Calculated properties

- BaMoN₂ (P4/nmm, tetragonal): HSE06 hybrid DFT near-Fermi-level density of states (DOS, window half-width ≈ 0.2 eV) 0.432 states/eV per atom
- Y₄PAsBiSb (P2/m, monoclinic): DFT (PBEsol) near-Fermi-level density of states (DOS, window half-width ≈ 0.2 eV) 0.180 states/eV per atom, Voigt–Reuss–Hill shear modulus 43.13 GPa, VRH Young's modulus 108.4 GPa, Poisson's ratio νH in the Hill approximation 0.256, longitudinal wave speed cL in a polycrystal 4.555 km/s, polycrystalline shear wave velocity 2.608 km/s
- AlB2-type VB2 (P6/mmm), +3% uniaxial strain along [0001], other dimensions held: MACE-MPA-0 (machine-learned potential) (remark: without LO-TO splitting) ω_max(Γ) 888 cm^-1
- Ca₂RhCuGa (Imm2, orthorhombic): HSE06 hybrid DFT lowest zone-center optical phonon frequency (negative if imaginary) 104.0 cm^-1